Calculated properties

HSE06+D3 predicts that stibioclaudetite (SbAsO₃) has a magnetic moment of 0.00 μB/atom.

r2SCAN+rVV10 gives Cu₃LaGe (space group Cmcm, No. 63) a magnetic moment of 0.00 μB/atom.

r2SCAN+rVV10 predicts that BaCs₄Cl₆ (space group R3̄c, No. 167) has a magnetic moment of 0.00 μB/atom.

r²SCAN predicts that Ta₃₂HgCa₇O₈₈ (space group P312, No. 149) has a magnetic moment of 0.00 μB/atom.

r2SCAN+rVV10 predicts that Cs₂Al₂O₅ (space group Cm, No. 8) has a magnetic moment of 0.00 μB/atom.

r2SCAN+U predicts that PbFe2O(PO4)2 (space group Pmc21) has a magnetic moment of 0.00 μB/atom.

HSE06 predicts that normal spinel Al₂MgO₄ has a magnetic moment of 0.00 μB/atom.

r²SCAN predicts that NiGe53 (space group F-43m) has a magnetic moment of 0.00 μB/atom.

r2SCAN+rVV10 predicts that Cu₃Pd₂La₃ (space group Cmcm, No. 63) has a magnetic moment of 0.00 μB/atom.

r²SCAN predicts that Sn₃Rh₂ (space group P6₃/mmc, No. 194) has a magnetic moment of 0.00 μB/atom.

r2SCAN+rVV10 gives CaGe₃ (space group I4/mmm, No. 139) a magnetic moment of 0.00 μB/atom.

r²SCAN gives InCdAgS₃ (space group P2₁, No. 4) a magnetic moment of 0.00 μB/atom.

r2SCAN+rVV10 gives In₁₆Cd₇IrGe₈As₃₂ (space group Fmm2, No. 42) a magnetic moment of 0.00 μB/atom.

r²SCAN gives Al₄₅V₇ (space group C2/m, No. 12) a magnetic moment of 0.00 μB/atom.

HSEsol gives FeBe8Ge3Si4P16 (space group I-4) (remark: the magnetic order is undecided) a magnetic moment of 0.12 μB/atom.

HSE06 gives Al₂Ca₅Sb₆ (space group Pbam, No. 55) a magnetic moment of 0.00 μB/atom.

r2SCAN+rVV10 gives ZnZr6N4 (space group Cmcm) a magnetic moment of 0.00 μB/atom.

GGA-PBEsol predicts that RuZr₅Sb₃ (space group P6₃/mcm, No. 193) has a magnetic moment of 0.00 μB/atom.

HSE06 gives FeO (space group C2/c, No. 15) a magnetic moment of 0.00 μB/atom.

r2SCAN+rVV10 predicts that La₃SbTe₂ (space group Immm, No. 71) has a magnetic moment of 0.00 μB/atom.

r²SCAN gives Ti7Re(CO3)16 (space group P-1) (remark: the magnetic order is undecided) a magnetic moment of 0.04 μB/atom.

r²SCAN predicts that BeNaAs (space group P4/nmm, No. 129) has a magnetic moment of 0.00 μB/atom.

r²SCAN predicts that Ga₉Co₂Er₃ (space group Immm, No. 71) (remark: 4f moments left out) has a magnetic moment of 0.00 μB/atom.

r²SCAN gives alpha-V₂Pb₃O₈ a magnetic moment of 0.00 μB/atom.